DFT results

Q: What does HSE give for monoclinic Sn5Co2LuLa3 (space group Cm)?
A: The mean density of states in a window of roughly ±0.4 eV centred on EF is 0.474 states/eV per atom and the Lu4Co2Sn5–La4Co2Sn5 mixing energy (C2/m endmembers as reference) is 19.00 meV per atom.

Task: estimate the r2SCAN+SOC result for Nb2PdSi2 (space group P4/mbm).
Answer: mean density of states in a window of roughly ±0.4 eV centred on EF 0.532 states/eV per atom

Q: What does LAK give for a substitutional P impurity at the Se site (site 1 of 4) in monoclinic SnVS2Se2 (space group Pm) (25% P)?
A: The mean density of states in a window of roughly ±0.4 eV centred on EF is 0.295 states/eV per atom, the spin polarization near the Fermi level is 78.70 %, the net magnetic moment of the simulation cell (spin only) is 3.074 Bohr magnetons and the highest spin magnetic moment among all atomic sites is 1.827 Bohr magnetons.

Task: estimate the r²SCAN result for a substitutional Sn impurity at the Pd site (site 2 of 2) in D022 InPd3 (1 in 24).
Answer: mean density of states in a window of roughly ±0.4 eV centred on EF 0.419 states/eV per atom